Within PBEsol+U, cubic CmO₂ (space group Fm3̄m) (ε_biax = -0.5% in the (111) plane) is found to have a max. atomic spin moment ms of 6.449 μ_B.
cubic SrCaFeH₆ (space group F4̄3m) was studied in MACE-MPA-0 (machine-learned potential), where its E_f equals -0.57 eV per atom.
monoclinic Ga₂Al₃BAs₆ (space group Cm) was studied in GFN1-xTB (tight binding), where its bulk elastic modulus equals 70 GPa.
cubic TaNi (space group Pm3̄m) was studied in MACE-MPA-0 (machine-learned potential) (remark: without LO-TO splitting), where its highest phonon wavenumber at q = 0 (without LO–TO splitting) equals 122 cm^-1.
Within PET-OMat-S (machine-learned potential), monoclinic Y₂FeMoCSi₂ (space group Cm) is found to have an E_f of -0.62 eV per atom.
Ba2TaSnO6 (space group P4/mmm) was studied in SevenNet-l3i5 (machine-learned potential), where its lowest optical phonon frequency at Γ (imaginary shown as negative) equals 78.16 cm^-1.
W2ReS4Se2 (space group Cm) (at 1 GPa) was studied in vdW-DF2, where its DOS near EF (about ±0.2 eV) equals 0.543 states/eV per atom.
Y2Zr2BiSb (space group Cmmm) was studied in optB88-vdW, where its DOS near EF (about ±0.4 eV) equals 0.952 states/eV per atom.